β-trisilicon tetranitride (P63/m), vanadium atom occupying a silicon lattice site, q = 0, S = 1/2, approximate Cs symmetry by PBEsol on HSE06 geometries -> N↑ − N↓ summed over all N atoms 0.04 electrons, N↑ − N↓ summed over all Si atoms 0.05 electrons, N↑ − N↓ summed over all V atoms 0.91 electrons
SiO2(101) (α-cristobalite, 4.9 single silanols/nm²), band of the Hf-O stretch of OH bonded to Hf (mixed with the bend of OH bonded to Hf; the lower in wavenumber of 2 such; one mode per cell) at the reacting site before the step O-Hf(C5H5)(OH)2* + H2O → O-Hf(OH)3* + CpH (earlier: HfCp(NMe2)3 binds at O-H and loses NMe2 as HNMe2, then H2O replaces the grafted group's NMe2 with OH, releasing HNMe2 (twice)), cell covering 1.6 square nanometres by rev-vdW-DF2 (remark: such values missed their lab check in r2SCAN+rVV10; less sure, as it couples to atoms that were held) -> vibrational frequency in the harmonic approximation 590 cm-1
amorphous ternary oxide containing gallium and zinc in a mole ratio of 2 to 1, Zn atom (bonded to 4 O; to 3 O without the defect; 3.81 Å from the defect) at an O vacancy (charge 0; the missing O was bonded to 2 Ga and 1 Zn; nearest metals Ga at 1.5 Å, Ga at 1.6 Å, Zn at 3.3 Å, Ga at 3.3 Å and Ga at 3.5 Å) by LAK on r2SCAN geometries (remark: such values missed their lab check; a learned potential made the glass) -> ⁶⁷Zn quadrupole coupling constant (C_Q) 17.8 MHz
first transition state in the aqueous cleavage of the Si-O bond of Si(OH)3-OGa(OH)2(H2O) (a cluster model of a silicate of Ga) by HF with H3O⁺, 3 further explicit waters, etchant at 1 mol/L, its parts already together, associative path; at this point: Si-F forms by B3LYP-D4/C-PCM -> distance between the central Si and the leaving O 1.627 Å, imaginary frequency magnitude 138 cm-1, internuclear distance of the nascent Si–F bond 2.054 Å, bond angle between the attacking and departing groups 87 °